Simulation summary

Rb2Sn2SeS2 (C2/m, no. 12); r2SCAN+rVV10; hole effective mass along b: 0.42 m_e; hole effective mass m_h* at 2° to the [10−1] axis: 0.67 m_e; hole effective mass m_h* at 18° to the [101] axis: 1.1 m_e